DFT results

rev-vdW-DF2 run on Ni(CH3N(CH3)CH2CHN(CH3)CH3)Cl2 adsorbed on Ni-terminated δ-Ni2Si(100) (axes b < a < c) (remark: some starts fell apart, so it may be short-lived) finished: maximum C–N bond distance in the adsorbate = 1.49 angstrom, d(C–C) in the adsorbate = 1.53 angstrom, maximum Ni–Cl bond distance in the adsorbate = 2.52 angstrom
rev-vdW-DF2 run on Ti(CH3NCH2)(N(CH3)2) adsorbed on Al-terminated γ-TiAl(110) finished: maximum C–N bond distance in the adsorbate = 1.48 angstrom
rev-vdW-DF2 run on W((CH3)3CN)2(N(CH3)2) adsorbed on W(110) finished: maximum C–N bond distance in the adsorbate = 1.51 angstrom
rev-vdW-DF2 run on Al(Me-amd)Cl2 on the Al/Co-terminated CoAl(110) surface, Me-amd: N,N'-dimethylacetamidinate finished: maximum C–N bond distance in the adsorbate = 1.48 angstrom, d(C–C) in the adsorbate = 1.50 angstrom, maximum Al–Cl bond distance in the adsorbate = 2.33 angstrom